Simulation summary

Formula  Symmetry  Case  Theory  Result
Ag2SiSeTe2  Cmc2_1  -  BEEF-vdW  computed band gap 0.4 eV
CrW2  C2/m  same cell size and shape as VW2  DFT-HSE06  electronic DOS in a window of about ±0.2 eV centered on the Fermi energy 0.372 states/eV per atom
LiZrRhPb  F-43m  -  DFT-PBEsol  lowest zone-centre optic mode frequency (negative when imaginary) 148.3 cm^-1; direction-averaged optical dielectric constant 19.55; average lattice thermal conductivity at 300 K 8.677 W/mK; direction-averaged lattice contribution to the thermal conductivity at 300 K with every element isotopically pure 8.857 W/mK; static refractive index n(0) averaged over directions 4.421; optical birefringence (extraordinary minus ordinary) 0.000
C2Cl4S2  P2_1/c  -  optB88-vdW  computed lowest direct bandgap 2.685 eV